transition-state theory on r2SCAN-D4//PBE0-D3(BJ) run on gas-phase reaction AlMe2(OiPr) → AlHMe2 + Me2CO (remark: not checked against measurements; the saddle lies below the separated products) finished: log10 of the high-pressure rate constant in s⁻¹ (200 °C) = -2.0, log10 of the high-pressure rate constant in s⁻¹ (300 °C) = 1.6, log10 of the high-pressure rate constant in s⁻¹ (400 °C) = 3.5
transition-state theory on CCSD(T)//PBE0-D3(BJ) run on gas-phase reaction BCl2(NEt2) → BCl2(NHEt) + C2H4 (remark: not checked against measurements) finished: log10 of the high-pressure rate constant in s⁻¹ (200 °C) = -24.5, log10 of the high-pressure rate constant in s⁻¹ (300 °C) = -17.7, log10 of the high-pressure rate constant in s⁻¹ (400 °C) = -12.9
transition-state theory on PBE0-D3(BJ) run on the gas-phase reaction ZnH(NH2) → Zn + NH3 (remark: not checked against measurements) finished: log10 of the high-pressure rate constant in s⁻¹ (200 °C) = -15.7, log10 of the high-pressure rate constant in s⁻¹ (300 °C) = -10.6, log10 of the high-pressure rate constant in s⁻¹ (400 °C) = -7.0
transition-state theory on ωB97M-V//PBE0-D3(BJ) run on gas-phase reaction InH2(NMe2) → InH3 + MeN=CH2 (remark: not checked against measurements) finished: log10 of the high-pressure rate constant in s⁻¹ (200 °C) = -2.6, log10 of the high-pressure rate constant in s⁻¹ (300 °C) = 0.2, log10 of the high-pressure rate constant in s⁻¹ (400 °C) = 2.2
transition-state theory on r2SCAN-D4//PBE0-D3(BJ) run on gas-phase reaction Se(tBu)2 → SeH(tBu) + Me2C=CH2 (remark: not checked against measurements) finished: log10 of the high-pressure rate constant in s⁻¹ (200 °C) = -5.6, log10 of the high-pressure rate constant in s⁻¹ (300 °C) = -2.1, log10 of the high-pressure rate constant in s⁻¹ (400 °C) = 0.4
transition-state theory on PBE0-D3(BJ) run on gas-phase reaction W(O)HF3 → WOF2 + HF (remark: not checked against measurements) finished: log10 of the high-pressure rate constant in s⁻¹ (200 °C) = -10.5, log10 of the high-pressure rate constant in s⁻¹ (300 °C) = -6.2, log10 of the high-pressure rate constant in s⁻¹ (400 °C) = -3.2
transition-state theory on ωB97M(2)//PBE0-D3(BJ) run on gas-phase reaction SiF3(NHiPr) → SiF3(NH2) + propene (remark: not checked against measurements) finished: log10 of the high-pressure rate constant in s⁻¹ (200 °C) = -20.4, log10 of the high-pressure rate constant in s⁻¹ (300 °C) = -14.5, log10 of the high-pressure rate constant in s⁻¹ (400 °C) = -10.3
transition-state theory on PBE0-D3(BJ) run on gas-phase reaction GaMe2(NHEt) → GaHMe2 + HN=CHMe (remark: not checked against measurements; the saddle lies below the separated products) finished: log10 of the high-pressure rate constant in s⁻¹ (200 °C) = -3.5, log10 of the high-pressure rate constant in s⁻¹ (300 °C) = -0.6, log10 of the high-pressure rate constant in s⁻¹ (400 °C) = 1.4
transition-state theory on ωB97M(2)//PBE0-D3(BJ) run on the gas-phase reaction BH2(tBu) → BH3 + Me2C=CH2 (remark: not checked against measurements; the saddle lies below the separated products) finished: log10 of the high-pressure rate constant in s⁻¹ (200 °C) = 3.8, log10 of the high-pressure rate constant in s⁻¹ (300 °C) = 5.3, log10 of the high-pressure rate constant in s⁻¹ (400 °C) = 6.4
transition-state theory on CCSD(T)//PBE0-D3(BJ) run on gas-phase reaction Y(OtBu)3 → Y(OH)(OtBu)2 + Me2C=CH2 (remark: not checked against measurements) finished: log10 of the high-pressure rate constant in s⁻¹ (200 °C) = -18.2, log10 of the high-pressure rate constant in s⁻¹ (300 °C) = -12.7, log10 of the high-pressure rate constant in s⁻¹ (400 °C) = -8.9
transition-state theory on ωB97M(2)//PBE0-D3(BJ) run on gas-phase reaction GaH2(NHMe) → GaH + MeNH2 (remark: not checked against measurements) finished: log10 of the high-pressure rate constant in s⁻¹ (200 °C) = -16.0, log10 of the high-pressure rate constant in s⁻¹ (300 °C) = -10.9, log10 of the high-pressure rate constant in s⁻¹ (400 °C) = -7.3
transition-state theory on ωB97M(2)//PBE0-D3(BJ) run on the gas-phase reaction InH2Et → InH + C2H6 (remark: not checked against measurements) finished: log10 of the high-pressure rate constant in s⁻¹ (200 °C) = -13.4, log10 of the high-pressure rate constant in s⁻¹ (300 °C) = -8.7, log10 of the high-pressure rate constant in s⁻¹ (400 °C) = -5.4
transition-state theory on PBE0-D3(BJ) run on gas-phase reaction P(OEt)3 → PH(OEt)2 + MeCHO (remark: not checked against measurements) finished: log10 of the high-pressure rate constant in s⁻¹ (200 °C) = -14.8, log10 of the high-pressure rate constant in s⁻¹ (300 °C) = -9.9, log10 of the high-pressure rate constant in s⁻¹ (400 °C) = -6.5
transition-state theory on PBE0-D3(BJ) run on gas-phase reaction Se(NEtMe)2 → SeH(NEtMe) + MeN=CHMe (remark: not checked against measurements) finished: log10 of the high-pressure rate constant in s⁻¹ (200 °C) = -6.1, log10 of the high-pressure rate constant in s⁻¹ (300 °C) = -2.6, log10 of the high-pressure rate constant in s⁻¹ (400 °C) = -0.2
transition-state theory on r2SCAN-D4//PBE0-D3(BJ) run on gas-phase reaction AlMe2(OiPr) → AlMe2(OH) + propene (remark: not checked against measurements) finished: log10 of the high-pressure rate constant in s⁻¹ (200 °C) = -13.5, log10 of the high-pressure rate constant in s⁻¹ (300 °C) = -8.8, log10 of the high-pressure rate constant in s⁻¹ (400 °C) = -5.4
transition-state theory on ωB97M(2)//PBE0-D3(BJ) run on gas-phase reaction GeMe3Et → GeHMe3 + C2H4 (remark: not checked against measurements) finished: log10 of the high-pressure rate constant in s⁻¹ (200 °C) = -31.8, log10 of the high-pressure rate constant in s⁻¹ (300 °C) = -23.9, log10 of the high-pressure rate constant in s⁻¹ (400 °C) = -18.4